Simulation summary

compound  symmetry  system  functional  remark  result
clean C54-TiSi2(001)  -  C atom (in C2H6N; bonded to 3 H and N; one of 2 alike) of reacted Ta(NMe2)5 (split into C8H24N4Ta (on Si and Ti) and C2H6N (on Ti)), adsorption density 0.64 nm⁻²  RPBE ΔSCF on r²SCAN+rVV10 geometries  its lab check passed, but had no case like this; the thin slab distorts; the surface is metastable, as it has a lower form; other products may be lower  E_B(C 1s) (E_F = 0, calibrated to one experimental line) 285.45 eV
Ta3 cluster on freestanding monolayer MoS2 with one in 16 top S atoms missing  -  most favorable adsorption geometry found, cluster unreacted with the surface  PBEsol  the same calculation in r2SCAN+rVV10 missed its lab check; rests on an intact structure that is metastable against reacting with the surface; the flat form isn't level  ΔE per atom relative to bulk metal 2.43 eV; average binding energy per atom of the supported cluster, free-atom reference (positive = bound) 6.50 eV
gaseous SiHFCl2  -  name: dichlorofluorosilane  r²SCAN-D4//ωB97X-D3(BJ)  not checked against measurements  anion vertical electron detachment energy (VEDE) 2.66 eV
aluminum (Al)  Fm-3m, no. 225  O-P pair (interstitial O and P on Al's site), supercell of 108 sites, pair distance 4.57 Å, 1 shared host neighbour, O with 4 neighbouring Al  r2SCAN  -  offset Δr(P) from the lattice site 0.24 angstrom
zinc-blende SiGe  F-43m  B on Ge's site next to P on Ge's site, an ordered alloy, in its lowest form at each charge  r2SCAN  not checked against measurements  algebraically smallest eigenvalue of P_ij, the elastic dipole tensor, in the 0 charge state (positive if the crystal expands) -14.6 eV; middle principal value of the elastic dipole tensor P_ij at q = 0 (positive = expands the crystal) -14.4 eV; P_1 in the 0 charge state (elastic dipole principal values ordered P_1 ≥ P_2 ≥ P_3, positive for dilatation of the crystal) -14.0 eV
pair of neutral Y and Ag atoms in vacuum  -  lowest potential curve found, separated-atom asymptote set to zero  scalar-relativistic r²SCAN  not checked against measurements  interatomic potential at 0.7 Å 911.5 eV; interatomic potential at 0.8 Å 545.6 eV; interatomic potential at 0.9 Å 327.0 eV; interatomic potential at 1 Å 200.7 eV; interatomic potential at 1.1 Å 126.4 eV; interatomic potential at 1.2 Å 81.18 eV
pair of neutral He and Ni atoms in vacuum  -  lowest-energy state found, classical scattering from the repulsive branch, as a function of c.m. collision energy  scalar-relativistic r²SCAN  not checked against measurements  cross section for momentum transfer at an energy of 100 eV 1.11 Å²; cross section for momentum transfer at an energy of 300 eV 0.546 Å²; cross section for momentum transfer at an energy of 1000 eV 0.222 Å²; cross section for momentum transfer at an energy of 3000 eV 0.0792 Å²
HCP Ru (0001)/BCC Mo (110) heterostructure  -  minimum-energy structure of 3 small models, bottom layer first, surface-cell ratio 15:14, strain ≤ 1.4%, close-packed rows misoriented by 11°, random exchange of about 50 at.% between the two interface planes  r2SCAN  the mixing is imposed, and needn't be stable  electrons lost per unit area by the lower Ru (Bader analysis, negative if gained) -9.1 e/nm²; areal Bader charge density of the top Mo 9.1 e/nm²
silylation channel of the gas-phase Ti(CH3)Cl3 + SiH4 reaction leading to Ti(SiH3)Cl3 + CH4  -  -  ωB97X-D3(BJ)  -  298 K reaction entropy at 1 bar 0.8 J/(mol K); ΔZPE_rxn 8.0 kJ mol⁻¹
a-Si3N4 with 4.3 NH2/nm² and 4.3 NH/nm²  -  reaction [CHO2]* + Ru(EtCp)2 → EtCp* + [CHO2]Ru(EtCp) (Ru(EtCp)2 = bis(ethylcyclopentadienyl)ruthenium) at a full inhibitor layer of HCOOH (bound by HCOOH + NH2* → CHO2* + NH3; 4.3 per nm²), less one molecule per cell,, lateral cell area: 1.16 nm²  HSE06-D3(BJ)//r²SCAN+rVV10  not checked against measurements; a higher saddle may lie on the way; from a constrained structure, not a true saddle; its edge-sharing tetrahedra may be unusually reactive; one patch of a glass that a learned potential made; the slab has a lower form  apparent barrier (transition state vs. separated reactants) 3.34 eV
(001) face of bare monoclinic HfO2  -  ordered monolayer of the thiol C6H6S (R-SH → RS* + H*, R = phenyl, H* on a surface anion), grafting density 2.53 molecules/nm², 2 per simulation cell  BEEF-vdW on rev-vdW-DF2 geometries  not checked against measurements; includes a rearrangement of the surface  energy change per molecule on reaction of the gas with the uncoated surface (negative if energy is released) -1.37 eV
gaseous tris(acetylacetonato)gallium (Ga(acac)3)  -  O atom (bonded to C and Ga; one of 6 alike), in the isolated-molecule limit  RPBE ΔSCF on r²SCAN+rVV10 geometries  its lab check passed, but lacked some of these elements  O 1s ionization potential (IP, relative to vacuum, aligned to one experimental line) 536.67 eV; oxygen 1s core-electron binding energy shift (ΔCEBE) from O bonded to 2 H in gaseous H2O -3.23 eV
ZnO (wurtzite), Mg content 33.3% of cation sites  -  zero stress, one Zn32Mg16O48 SQS supercell, coherent switching path through the planar layered-hexagonal structure  HSE06 on r²SCAN+rVV10 geometries  -  calculated bandgap energy (at the transition state) 3.4 eV
4H-silicon carbide  -  phosphorus-carbon pair (P_Si–C_i), 4H polytype, charge 0, Cs symmetry, local vibrational mode: the highest of 4, mainly a stretch of C-C  RPBE at r²SCAN's lattice  -  wave number within the harmonic approximation 1444 cm⁻¹
ordered Hf0.5Zr0.5O2  Cmmm, no. 65  oxygen-site fluorine (F_O), 4g site, 1 × Hf + 2 × Zr at avg. 2.10 Å  DD-RSH-CAM  a lower state may be missing; this method missed its lab check on levels  spectral width of the emission at T = 300 K (h⁺ capture, initial q = 0) 0.68 eV
amorphous ternary oxide containing indium and gallium in a mole ratio of 2 to 1  -  O atom (bonded to 2 In and 1 Ga; 3.67 Å from the defect) at interstitial H (charge +1; as a hydroxyl; nearest metals Ga at 2.4 Å, In at 2.4 Å, Ga at 2.6 Å, Ga at 2.6 Å and In at 2.8 Å)  r2SCAN  such values missed their lab check; a learned potential made the glass; includes a lasting rearrangement of the glass  C_Q(¹⁷O) 5.55 MHz; electric-field-gradient (EFG) asymmetry η 0.19
pair of neutral Ne and Si atoms in vacuum  -  lowest electronic state found, interaction energy divided by the bare nuclear Coulomb repulsion  scalar-relativistic r²SCAN  not checked against measurements  φ(r = 0.8 Å) 0.0342; φ(r = 0.9 Å) 0.0225; φ(r = 1 Å) 0.0149; φ(r = 1.1 Å) 0.0101; φ(r = 1.2 Å) 0.00689; φ(r = 1.3 Å) 0.00482
melt-quenched amorphous InGaZnO4 (quench rate 270 K/ps)  -  O atom (bonded to 2 In and 1 Ga; 3.53 Å from the defect) at interstitial H (charge +1; as a hydroxyl; nearest metals Ga at 2.3 Å, In at 2.5 Å, Ga at 2.5 Å, Zn at 2.6 Å and Ga at 2.7 Å)  r2SCAN  not checked against measurements; a learned potential made the glass; without the cell's charged background, about 0.2 eV higher per unit of positive charge; with the core hole its sign may differ  initial-state O 1s core-level binding energy shift relative to the O average in the defect-free film -0.48 eV; initial-state ΔBE(O 1s) vs. the same atom without the defect 0.20 eV
amorphous SiC:H with a hydrogen content of 42 at.% (simulation cell Si40C44H60)  -  reaction Si-CH3 + H2 → Si-H + CH4 of one molecule with one Si-CH3 bond, at one 1.88 Å bond picked as typical, with the attacked Si bonded to 4 C, and the leaving C to 3 H and 1 Si at angles of 106°, 108° and 120° to the bond, in the product  r²SCAN+rVV10  the glass is a bond-switching model  q_Bader(attacked Si) 2.75 e; Bader charge of the molecule-derived attacking H -0.67 e
unimolecular decomposition of (CF3CO)2O(g) to CF3C(O)OC(O)CF2(g) and F(g)  -  parent molecule: trifluoroacetic anhydride  r²SCAN-D4//ωB97X-D3(BJ)  not checked against measurements  0 K bond dissociation energy 4.68 eV
O at the coincidence interface of Rh(111) with bcc Ta(110)  -  one solute atom per 0.75 nm², matched at 6:5 surface cells, rotated by 19.5°, Ta strained by -0.4% and -2.4%  r2SCAN  not checked against measurements; an idealized interface, with no sites tried inside the Ta; the host has moments that may be an artifact; the conductor would break within itself first  interstitial-solute segregation energy to the Rh fracture surface from bulk rhodium (negative for favorable segregation) -3.22 eV
Pt  Fm-3m  cleavage on the (100) plane, cut between atomic planes 1.97 Å apart  r2SCAN  a lower, probably false magnetic state was set aside  traction at a rigid opening displacement of 1.05 Å 22.1 GPa; traction at a rigid opening displacement of 1.4 Å 14.8 GPa; traction at a rigid opening displacement of 1.9 Å 7.53 GPa; traction at a rigid opening displacement of 2.6 Å 2.63 GPa; traction at a rigid opening displacement of 3.6 Å 0.47 GPa
gaseous TaHCl2  -  name: dichlorohydridotantalum  ωB97X-D3(BJ)  -  Hirshfeld charge q(Ta) 0.44 e; Hirshfeld charge q(H) -0.14 e; per-atom Cl Hirshfeld charge -0.15 e; spin population (Hirshfeld) of the tantalum atom 1.91; spin population (Hirshfeld) of the hydrogen atom 0.03; Hirshfeld spin population ρ_spin of each Cl 0.03
the gas-phase dissociative ionization e⁻ + BBr2(SH) → BBr(SH)⁺ + Br + 2 e⁻  -  -  r²SCAN-D4//ωB97X-D3(BJ)  not checked against measurements  thermochemical threshold at 0 K 11.36 eV